Calculated properties

Formula	Space group	Functional	Result
Sr$_5$Sn$_2$Sb$_6$	Pbam, no. 55	r2SCAN+rVV10	NN Sn–Sb separation 2.84 Å; NN Sr–Sb separation 3.32 Å
Sr$_3$MoN$_4$	Pbca, no. 61	DFT-r2SCAN	shear modulus G 32.1 GPa; Young's modulus (Y) 83.3 GPa; Poisson's coefficient ν 0.30; calculated density 4.67 g/cm^3; bulk modulus under hydrostatic loading 66.9 GPa; universal anisotropy factor A$_U$ 0.41